{"compound": "Cd2 Sn2 Sr1", "space_group": "No. 139", "method": "PBEsol", "lowest optical phonon frequency at Γ (imaginary shown as negative) [1/cm]": -35.82}
{"compound": "Al4 Au1 Ga2 La1", "space_group": "No. 123", "method": "PBEsol", "bulk elastic modulus [GPa]": 90}